transition-state theory on optB88-vdW//r2SCAN+rVV10 run on a-SiO₂ with a surface OH coverage of 4.1 per nm², MoO2Cl2 adsorbed on a full inhibitor layer of butylphosphonic acid (bound by BuPO3H2 + OH* → PC4H10O3* + H2O; 3.4 per nm²), less one molecule per cell,, simulation cell cross-section 1.45 nm² (remark: not checked against measurements; one patch of a glass that a learned potential made; the slab has a lower form; with estimated vibrations) finished: Arrhenius activation energy of molecular desorption (400 °C) = 1.18 eV, log10 of the rate constant of molecular desorption in s⁻¹ (250 °C) = 5.9, log10 of the rate constant of molecular desorption in s⁻¹ (400 °C) = 8.4, log10 of the rate constant of molecular desorption in s⁻¹ (550 °C) = 10.0